{"formula": "the gas-phase dissociation MgH(NH2)⁻ → Mg(NH2)⁻ + H", "xc": "ωB97M-V//ωB97X-D3(BJ)", "remark": "not checked against measurements; the ion is at best metastable", "fragmentation energy at 0 K [eV]": 2.01}
{"formula": "gas-phase dissociation HfCl4(py)⁻ → HfCl3(py) + Cl⁻", "case": "py: pyridine", "xc": "ωB97M-V//ωB97X-D3(BJ)", "remark": "not checked against measurements", "fragmentation energy at 0 K [eV]": 2.64}
{"formula": "the gas-phase dissociation Ta(NtBu)(OH)⁺ → Ta(OH)⁺ + NtBu", "xc": "ωB97M-V//ωB97X-D3(BJ)", "remark": "not checked against measurements; a ground state's spin is unsure", "fragmentation energy at 0 K [eV]": 6.20}
{"formula": "the gas-phase dissociation Ru(CO)3(CNMe)⁻ → Ru(CO)3 + CNMe⁻ (as loosely held pieces)", "case": "CNMe: methyl isocyanide", "xc": "ωB97M-V//ωB97X-D3(BJ)", "remark": "not checked against measurements", "fragmentation energy at 0 K [eV]": 3.21}
{"formula": "cleavage of an isolated Al(CF3)⁻ ion into Al⁻ and neutral CF3", "xc": "ωB97M-V//ωB97X-D3(BJ)", "remark": "not checked against measurements", "fragmentation energy at 0 K [eV]": 3.40}
{"formula": "the gas-phase dissociation SiHBr2I⁻ → SiBr2I⁻ + H", "xc": "ωB97M-V//ωB97X-D3(BJ)", "remark": "not checked against measurements", "fragmentation energy at 0 K [eV]": 1.58}
{"formula": "gas-phase dissociation ZrEtCl3⁺ → ZrEtCl2 + Cl⁺", "xc": "ωB97M-V//ωB97X-D3(BJ)", "remark": "not checked against measurements", "fragmentation energy at 0 K [eV]": 9.08}
{"formula": "gas-phase fragmentation of the MnBr(CO)4⁻ anion to Br⁻ and neutral Mn(CO)4", "xc": "ωB97M-V//ωB97X-D3(BJ)", "remark": "not checked against measurements; a ground state's spin is unsure", "fragmentation energy at 0 K [eV]": 2.40}
{"formula": "anion dissociation (WF3Cl3⁻ → WF2Cl3⁻ + F, gas phase)", "xc": "ωB97M-V//ωB97X-D3(BJ)", "remark": "not checked against measurements", "fragmentation energy at 0 K [eV]": 4.89}
{"formula": "gas-phase dissociation SiH(OMe)3⁺ → Si(OMe)3 + H⁺", "xc": "ωB97M-V//ωB97X-D3(BJ)", "remark": "not checked against measurements", "fragmentation energy at 0 K [eV]": 7.87}
{"formula": "gas-phase dissociation CoCp(N2)⁻ → CoCp⁻ + N2", "xc": "ωB97M-V//ωB97X-D3(BJ)", "remark": "not checked against measurements; spin-contaminated; a structure keeps a stray imaginary mode", "fragmentation energy at 0 K [eV]": 0.58}
{"formula": "the gas-phase dissociation W(CO)4(SMe2)⁺ → W(CO)3(SMe2)⁺ + CO", "xc": "ωB97M-V//ωB97X-D3(BJ)", "remark": "not checked against measurements; far from the other functionals", "fragmentation energy at 0 K [eV]": 1.81}
{"formula": "the gas-phase dissociation GaMe(OH)2⁺ → GaMe(OH)⁺ + OH", "xc": "ωB97M-V//ωB97X-D3(BJ)", "remark": "not checked against measurements", "fragmentation energy at 0 K [eV]": 1.12}
{"formula": "anion dissociation (RuH2F⁻ → RuHF⁻ + H, gas phase)", "xc": "ωB97M-V//ωB97X-D3(BJ)", "remark": "not checked against measurements", "fragmentation energy at 0 K [eV]": 2.55}
{"formula": "the gas-phase dissociation CoH2F⁺ (rearranged) → CoH2⁺ (rearranged) + F", "xc": "ωB97M-V//ωB97X-D3(BJ)", "remark": "not checked against measurements; unsure, as CCSD(T) disagrees", "fragmentation energy at 0 K [eV]": 3.47}
{"formula": "gas-phase dissociation MoO2EtCl⁻ → MoO2Cl⁻ + C2H5", "xc": "ωB97M-V//ωB97X-D3(BJ)", "remark": "not checked against measurements; a ground state's spin is unsure", "fragmentation energy at 0 K [eV]": 2.49}